Pb₂TiSnO₆ (space group P4/mmm) by DFT (r2SCAN) -> CBM effective mass 0.30 m_0
Pd2GeO6 (space group C2/m), sheet, 1 layer by rVV10 -> CBM effective mass 1.64 m_0
Ba₂AgSbO₆ (space group I4/m) by MS0 -> CBM effective mass 2.97 m_0
Hf₃TiS₅Se₃ (space group Cm), nanosheet, N = 2 layers by rVV10 -> CBM effective mass 0.51 m_0
Cd₅SSeTe₃ (space group Cm) by DFT (r2SCAN) -> CBM effective mass 0.10 m_0
Ge₂STe (space group Pmc2₁) by r²SCAN+rVV10 (remark: doubtful) -> CBM effective mass 0.22 m_0
NaBGeO₄ (space group I-4) by vdW-DF-cx -> CBM effective mass 0.52 m_0
InGaS₂ (space group P6₃mc), nanosheet, N = 3 layers by r²SCAN+D3(BJ) -> CBM effective mass 0.22 m_0
FrICl₂ (space group R-3m) by LAK -> CBM effective mass 0.77 m_0
Al₂MoO₆ (space group P4₂/mnm) by DFT (r2SCAN) -> CBM effective mass 1.04 m_0
Ba4Na4Se3SF4 (space group I4mm) by vdW-DF2 -> CBM effective mass 0.33 m_0
WSTe (space group Pm), nanosheet, N = 2 layers by HSE06+D3 -> CBM effective mass 0.44 m_0